{"compound": "keatite (SiO₂)", "system": "substitutional Al on the Si site (site 1 of 2), 1 out of 12", "method": "HSE06 hybrid DFT", "remark": "doubtful: it includes the strain energy of another functional's geometry", "substitutional energy [eV]": 3.4}